DFT results

Crystal & Symmetry & Theory & Result \\
\hline
InSr₃Ba₄ & P4/mmm, tetragonal & r2SCAN meta-GGA & minimum barium–indium bond distance d_min 3.65 Å; shortest Ba–Ba distance 4.19 Å; shortest Sr–Sr distance 4.22 Å \\
Ru₄V₃Ge & Pmmm, orthorhombic & r2SCAN meta-GGA & lightness in the CIE L*a*b* color space 81; redness (a*) 1; CIELAB b* (+ yellow, − blue) -1; chroma C* 1 \\
La₅Se₅S₂ & C2/m, monoclinic & r2SCAN+rVV10 & single-crystal elastic constant C44 20.5 GPa; single-crystal elastic constant C55 27.9 GPa; single-crystal elastic constant C66 43.2 GPa; single-crystal elastic constant C15 -5.7 GPa; single-crystal elastic constant C25 -2.2 GPa; single-crystal elastic constant C35 -3.5 GPa \\
RhGdSr₃O₆ & R3̄c, rhombohedral & r2SCAN meta-GGA & 2p-projected electron count per O site in the occupied bands 5.1; occupied O 2p band center relative to the valence band maximum -2.98 eV \\
InHfAu₂ & Fm3̄m, cubic & r2SCAN meta-GGA & 5p-projected electron count per In site in the occupied bands 2.7; occupied In 5p band centre relative to EF -4.09 eV \\
FeCs₄SbCl₁₂ & P4/mmm, tetragonal & r2SCAN+U+rVV10 & net spin moment 0.00 μ_B/atom \\
CaH₂P₄O₁₂ & P2₁/c, monoclinic & HSE06 hybrid DFT & theoretical E_gap 7.78 eV \\
FrI₂F & P4/mmm, tetragonal & r2SCAN shifted to the HSE06 gap+SOC & theoretical excess of the optical onset over the energy gap 0.56 eV; direct-transition absorption onset at α = 10 × 10⁴ cm⁻¹ 3.39 eV; α_direct at λ = 589 nm 0.13 per μm; ideal solar conversion efficiency of a 0.5 micron thick PV cell without phonon-assisted absorption 11.5 % \\
C₁₁H₉N₅S & P1̄, triclinic & r2SCAN+rVV10 & single-crystal elastic constant C44 25.7 GPa; single-crystal elastic constant C55 2.3 GPa; single-crystal elastic constant C66 2.3 GPa; single-crystal elastic constant C14 0.9 GPa; single-crystal elastic constant C15 -1.3 GPa; single-crystal elastic constant C16 0.5 GPa \\
Sn₂AgLaSe₄ & P2/m, monoclinic & r2SCAN+rVV10 shifted to the HSE06 gap & refractive index at 589 nm for light polarized at 38° to a 4.26; refractive index n for 589 nm light polarised at 18° to the c axis 4.90; refractive index nb at 589 nm 5.07 \\
TiV5Mn4 & P4/mmm & r2SCAN meta-GGA & plasma energy 3.72 eV; rms band velocity at the Fermi level 3.35 ×10⁵ m/s; λ × ρ0 13.2 ×10⁻¹⁶ Ω m²; lowest plasma frequency ωp 2.61 eV; ħω_p (max) 4.16 eV; ρ0λ along the best axis 10.7 ×10⁻¹⁶ Ω m² \\
FeCoAl2 & Pmma & r2SCAN meta-GGA & bulk modulus 138 GPa \\
PbPdSiP₄O₁₄ & P2₁/m, monoclinic & r2SCAN meta-GGA & electron effective mass in a direction tilted 4 degrees from the a axis 5.9 m0; electron effective mass along the b axis 29 m0 \\
SrP₅ & Pnma, orthorhombic & r2SCAN meta-GGA & DOS(EF) 0.078 per eV per atom \\
Bi₄Ni₄Zr₂Hf & I4̄2m, tetragonal & r2SCAN meta-GGA & Hf-site Vzz -3.68 ×10²¹ V/m²; Hf quadrupolar asymmetry parameter ηQ 0.00; absolute value of eQV_zz/h at the hafnium nucleus 300 MHz; max. NQR freq. (Hf) 64.3 MHz; Zr-site Vzz -0.82 ×10²¹ V/m²; Zr quadrupolar asymmetry parameter ηQ 0.00 \\
C₁₈H₁₆ClN₃O₂ & P1̄, triclinic & r2SCAN+rVV10 & energy separation between the two highest valence bands 0.32 eV \\
KH₃P₂O₆ & P2₁/c, monoclinic & r2SCAN meta-GGA & 2p-projected electron count per O site in the occupied bands 5.0; occupied O 2p band center relative to the valence band maximum -3.09 eV \\
LiAlPo2 & I-42d & r2SCAN+rVV10 shifted to the HSE06 gap & refractive index in the long-wavelength limit 2.66; electronic contribution to the dielectric constant 7.08; refractive index n (λ = 589 nm) 3.05; birefringence Δn at long wavelengths 0.026; birefringence at 589 nm 0.131; direct-transition absorption onset at α = 1 × 10⁴ cm⁻¹ 2.22 eV \\
PbTl₂Rb₂Br₆ & C2/m, monoclinic & r2SCAN+rVV10 & electron effective mass along the b axis 0.38 m0; conduction-band effective mass at 12° from the normal to the (001) plane 0.40 m0; electron effective mass in a direction tilted 12 degrees from the a axis 1.7 m0 \\
GaAg₆ & R3̄, rhombohedral & r2SCAN meta-GGA & lightness in the CIE L*a*b* color space 94; redness (a*) -2; CIELAB b* (+ yellow, − blue) 13; chroma C* 13 \\
YTl₂NaF₆ & C2/m, monoclinic & r2SCAN meta-GGA & hole effective mass along the b axis 2.1 m0; m*h (13° off [101̄]) 2.3 m0; m*h (22° off [101]) 2.8 m0 \\
C₆H₆Br₂ & P3₂21, trigonal & r2SCAN+rVV10 & energy above the convex hull 150 meV atom⁻¹; E_coh 4.53 eV per atom; crystal density 2.23 g/cm3 \\
TiLiKO₃ & Cmcm, orthorhombic & r2SCAN meta-GGA & average Bader volume per K atom 17.5 Å³; average Bader volume per Li atom 3.2 Å³; average Bader volume per Ti atom 7.5 Å³; average Bader volume per O atom 15.6 Å³ \\
CuKBr₂F & P2₁/m, monoclinic & r2SCAN+U+rVV10 & volume per atom 22.8 Å3/atom \\
Al₂CrTa₃C & Fd3̄m, cubic & r2SCAN meta-GGA & magnitude of the Cr spin magnetic moment with spin-orbit coupling 2.33 Bohr magnetons; total spin magnetization with SOC 1.92 μB per formula unit \\
Zr₂GaSrN₄ & Cmcm, orthorhombic & r2SCAN meta-GGA & 2p-projected electron count per N site in the occupied bands 4.3; occupied N 2p band centre relative to EF -4.75 eV \\
SnSc₂C MAX phase & - & r2SCAN meta-GGA & DOS(EF) 0.41 per eV per atom \\
Zr8Al & I4/mmm & r2SCAN meta-GGA & lightness in the CIE L*a*b* color space 80; redness (a*) 2; CIELAB b* (+ yellow, − blue) 4; chroma C* 4 \\
Pt₂TiMg & P4/mmm, tetragonal & r2SCAN meta-GGA & reflectance at a wavelength of 450 nm 50 %; reflectance at a wavelength of 550 nm 57 %; reflectance at a wavelength of 633 nm 63 %; reflectance at a wavelength of 650 nm 64 % \\
BaRuVO6 & P312 & r2SCAN meta-GGA & crystal density 4.94 g/cm3 \\
CaAuAs & P63/mmc & r2SCAN meta-GGA & modulus of rigidity 32.2 GPa; Young's modulus 83.6 GPa; Poisson's ratio (μ) 0.30; crystal density 7.72 g/cm3; hydrostatic bulk modulus 62.5 GPa; AU 0.77 \\
CuRu₄V₃ & R3̄m, rhombohedral & r2SCAN meta-GGA & bare intraband plasma frequency ħω_p 2.44 eV; lowest bulk plasmon energy 10.67 eV; total solar absorptance of an opaque surface 34 %; visible light transmission (VLT) through a 10 nm film 8 %; width of the hyperbolic region 0.00 eV; avg. Im ε_inter for λ from 800 to 2500 nm 58 \\